| compound | case | functional | remark | result |
|---|---|---|---|---|
| amorphous In-Ga-Zn-O (In:Ga:Zn = 1:2:1) | Zn atom (with a share of the trapped electrons; neighbours O at 2.00, 2.02 and 2.14 Å; nearest metal Ga at 2.45 Å; 2.73 Å from the defect) at interstitial H (charge -1; as a hydroxyl; nearest metals Ga at 2.5 Å, Ga at 2.6 Å, Ga at 2.6 Å, Ga at 2.6 Å and In at 2.6 Å) | DFT-r2SCAN | not checked against measurements; a learned potential made the glass; metals trap two of the electrons, and in HSE06 such forms are almost never as stable as charge +1; without the cell's charged background, about 0.2 eV higher per unit of positive charge; with the core hole its sign may differ | initial-state chemical shift of the Zn 1s binding energy from its mean in the defect-free film 0.41 eV; ΔEB(Zn 1s, initial state) with respect to the same site in the defect-free cell 0.49 eV |
| InGaZnO4 in a low-density amorphous state at 5.24 g/cm³ | Zn atom (bonded to 4 O; 3.01 Å from the defect) at interstitial H (charge -1; as H on metal; nearest metals In at 1.7 Å, Ga at 2.7 Å, Zn at 3.0 Å, Zn at 3.3 Å and Ga at 3.5 Å) | DFT-r2SCAN | not checked against measurements; a learned potential made the glass; usually not the lowest form at this charge; without the cell's charged background, about 0.2 eV higher per unit of positive charge; with the core hole its sign may differ | initial-state chemical shift of the Zn 1s binding energy from its mean in the defect-free film 0.27 eV; ΔEB(Zn 1s, initial state) with respect to the same site in the defect-free cell 0.09 eV |
| gallium zinc oxide (amorphous, 2 Ga per 1 Zn) | Zn atom (bonded to 5 O; 2.85 Å from the defect) at interstitial H (charge +1; as a hydroxyl; nearest metals Ga at 2.4 Å, Ga at 2.5 Å, Zn at 2.8 Å, Zn at 2.9 Å and Zn at 3.3 Å) | DFT-r2SCAN | not checked against measurements; a learned potential made the glass; includes a lasting rearrangement of the glass; without the cell's charged background, about 0.2 eV higher per unit of positive charge; with the core hole its sign may differ | initial-state chemical shift of the Zn 1s binding energy from its mean in the defect-free film -0.50 eV; ΔEB(Zn 1s, initial state) with respect to the same site in the defect-free cell -0.07 eV |
| amorphous In-Ga-Zn-O (In:Ga:Zn = 2:1:2) | Zn atom (bonded to 4 O; 3.30 Å from the defect) at an O vacancy (charge 0; the missing O was bonded to 1 In and 2 Ga; nearest metals Ga at 1.6 Å, Ga at 1.6 Å, In at 2.7 Å, Ga at 3.2 Å and Zn at 3.3 Å) | DFT-r2SCAN | not checked against measurements; a learned potential made the glass; with the core hole its sign may differ | initial-state chemical shift of the Zn 1s binding energy from its mean in the defect-free film 0.62 eV; ΔEB(Zn 1s, initial state) with respect to the same site in the defect-free cell 0.04 eV |
| amorphous In-Ga-Zn-O (In:Ga:Zn = 5:1:3) | Zn atom (bonded to 4 O; 2.81 Å from the defect) at interstitial H (charge -1; as H on metal; nearest metals Zn at 1.7 Å, Ga at 1.7 Å, Zn at 2.8 Å, Zn at 2.9 Å and Ga at 3.1 Å) | DFT-r2SCAN | not checked against measurements; a learned potential made the glass; usually not the lowest form at this charge; includes a lasting rearrangement of the glass; without the cell's charged background, about 0.2 eV higher per unit of positive charge; with the core hole its sign may differ | initial-state chemical shift of the Zn 1s binding energy from its mean in the defect-free film 0.08 eV; ΔEB(Zn 1s, initial state) with respect to the same site in the defect-free cell 0.09 eV |
| amorphous In-Ga-Zn-O (In:Ga:Zn = 1:1:2) | Zn atom (bonded to 4 O; 2.60 Å from the defect) at interstitial H (charge +1; as a hydroxyl; nearest metals Zn at 2.3 Å, Zn at 2.6 Å, Zn at 2.6 Å, In at 2.7 Å and In at 2.8 Å) | DFT-r2SCAN | not checked against measurements; a learned potential made the glass; without the cell's charged background, about 0.2 eV higher per unit of positive charge; with the core hole its sign may differ | initial-state chemical shift of the Zn 1s binding energy from its mean in the defect-free film 0.17 eV; ΔEB(Zn 1s, initial state) with respect to the same site in the defect-free cell -0.05 eV |
| indium zinc oxide (amorphous, 5 In per 1 Zn) | Zn atom (bonded to 4 O; 3.07 Å from the defect) at interstitial H (charge -1; as H on metal; nearest metals Zn at 1.6 Å, In at 1.9 Å, In at 2.9 Å, Zn at 3.1 Å and In at 3.5 Å) | DFT-r2SCAN | not checked against measurements; a learned potential made the glass; usually not the lowest form at this charge; without the cell's charged background, about 0.2 eV higher per unit of positive charge; with the core hole its sign may differ | initial-state chemical shift of the Zn 1s binding energy from its mean in the defect-free film 0.05 eV; ΔEB(Zn 1s, initial state) with respect to the same site in the defect-free cell 0.18 eV |
| amorphous In-Ga-Zn-O (In:Ga:Zn = 1:1:4) | Zn atom (neighbours O at 1.93, 1.95 and 2.00 Å; H at 1.76 Å; nearest metal Zn at 3.08 Å; 1.76 Å from the defect) at an O vacancy holding one H (charge +1; as H on metal; the missing O was bonded to 1 In and 3 Zn; nearest metals Zn at 1.9 Å, Zn at 1.9 Å, Zn at 1.9 Å, In at 2.4 Å and Zn at 3.4 Å) | DFT-r2SCAN | not checked against measurements; a learned potential made the glass; without the cell's charged background, about 0.2 eV higher per unit of positive charge; with the core hole its sign may differ | initial-state chemical shift of the Zn 1s binding energy from its mean in the defect-free film 0.58 eV; ΔEB(Zn 1s, initial state) with respect to the same site in the defect-free cell 0.84 eV |
| gallium zinc oxide (amorphous, 1 Ga per 5 Zn) | Zn atom (bonded to 4 O; 3.95 Å from the defect) at an O vacancy (charge 0; the missing O was bonded to 4 Zn; nearest metals Zn at 1.5 Å, Zn at 1.7 Å, Zn at 2.0 Å, Zn at 2.1 Å and Zn at 2.8 Å) | DFT-r2SCAN | not checked against measurements; a learned potential made the glass; with the core hole its sign may differ | initial-state chemical shift of the Zn 1s binding energy from its mean in the defect-free film 0.06 eV; ΔEB(Zn 1s, initial state) with respect to the same site in the defect-free cell 0.06 eV |
| indium zinc oxide (amorphous, 1 In per 3 Zn) | Zn atom (bonded to 4 O; 3.15 Å from the defect) at interstitial H (charge -1; as H on metal; nearest metals Zn at 1.7 Å, Zn at 1.7 Å, Zn at 2.6 Å, In at 3.0 Å and Zn at 3.1 Å) | DFT-r2SCAN | not checked against measurements; a learned potential made the glass; usually not the lowest form at this charge; includes a lasting rearrangement of the glass; without the cell's charged background, about 0.2 eV higher per unit of positive charge; with the core hole its sign may differ | initial-state chemical shift of the Zn 1s binding energy from its mean in the defect-free film -0.31 eV; ΔEB(Zn 1s, initial state) with respect to the same site in the defect-free cell 0.02 eV |
| amorphous Ga-Zn oxide (Ga:Zn = 1:1) | Zn atom (bonded to 3 O; to 4 O without the defect; 2.67 Å from the defect) at an O vacancy holding one H (charge +1; as H on metal; the missing O was bonded to 2 Ga and 2 Zn; nearest metals Ga at 1.8 Å, Zn at 2.0 Å, Ga at 2.5 Å, Zn at 2.7 Å and Zn at 2.9 Å) | DFT-r2SCAN | not checked against measurements; a learned potential made the glass; without the cell's charged background, about 0.2 eV higher per unit of positive charge; with the core hole its sign may differ | initial-state chemical shift of the Zn 1s binding energy from its mean in the defect-free film 0.72 eV; ΔEB(Zn 1s, initial state) with respect to the same site in the defect-free cell 0.36 eV |
| amorphous In-Ga-Zn oxide (In:Ga:Zn = 1:3:6) | Zn atom (bonded to 4 O; to 5 O without the defect; 3.48 Å from the defect) at an O vacancy (charge +2; the missing O was bonded to 1 In and 2 Zn; nearest metals In at 2.1 Å, Zn at 2.3 Å, Zn at 3.0 Å, Ga at 3.3 Å and Zn at 3.4 Å) | DFT-r2SCAN | not checked against measurements; a learned potential made the glass; without the cell's charged background, about 0.2 eV higher per unit of positive charge; with the core hole its sign may differ | initial-state chemical shift of the Zn 1s binding energy from its mean in the defect-free film -0.33 eV; ΔEB(Zn 1s, initial state) with respect to the same site in the defect-free cell 0.26 eV |
| amorphous In-Ga-Zn-O (In:Ga:Zn = 1:3:2) | Zn atom (neighbours O at 1.92, 1.95, 1.98 and 2.02 Å; nearest metal Zn at 2.88 Å), pristine structure from quench run 3 | DFT-r2SCAN | not checked against measurements; a learned potential made the glass | initial-state chemical shift of the Zn 1s binding energy from its mean in the defect-free film 0.04 eV |